Calculated properties

Q: What does PET-OMat-S (machine-learned potential) give for K4CuAs2 in No. 166?
A: The lowest Γ-point phonon frequency excluding acoustic modes (imaginary reported as negative) is 42.77 1/cm.

Task: estimate the PBEsol result for CaGa2 in No. 141 (remark: doubtful).
Answer: c-axis length 14.93 angstrom

Q: What does GFN1-xTB (tight binding) give for Al4PAs3 in P-43m?
A: The compression modulus is 69 GPa.

Q: What does SevenNet-l3i5 (machine-learned potential) give for tetracobalt nitride in No. 221?
A: The formation energy from the elements is 0.0 eV per atom.